r²SCAN predicts that hexagonal scandium zinc tin nitride (Sc$_4$ZnSnN$_2$) (space group P$\bar{6}$m2, hexagonal) has a magnetic moment per atom of 0.00 μ_B/atom.

r²SCAN gives ScCoIrAl (space group F-43m) a magnetic moment per atom of 0.00 μ_B/atom.

r²SCAN gives TaMn4Al (space group F-43m) a magnetic moment per atom of 0.00 μ_B/atom.

r²SCAN gives tetragonal Cr-Mn-Pd-Ga compound CrMnPd$_4$Ga$_2$ (space group P4/mmm, tetragonal) a magnetic moment per atom of 0.05 μ_B/atom.

r²SCAN predicts that FePd3Cu2 (space group P4/mmm) has a magnetic moment per atom of 0.66 μ_B/atom.

r2SCAN+U gives monoclinic CaMo$_3$(BO$_3$)$_4$ (space group C2, monoclinic) a magnetic moment per atom of 0.40 μ_B/atom.

r2SCAN+U gives rhombohedral cesium neptunium chloride (Cs$_3$Np$_2$Cl$_9$) (space group R$\bar{3}$c, rhombohedral) a magnetic moment per atom of 0.00 μ_B/atom.

r2SCAN+U predicts that Mn2VO3(PO4) (space group Cm) has a magnetic moment per atom of 0.91 μ_B/atom.